We ran PBEsol on GaBNSb in No. 156 (+3.6% biaxial strain in (0001), no Poisson relaxation) (remark: doubtful) and found that its ρλ along the c-axis is 75.65 10⁻¹⁶ Ω m².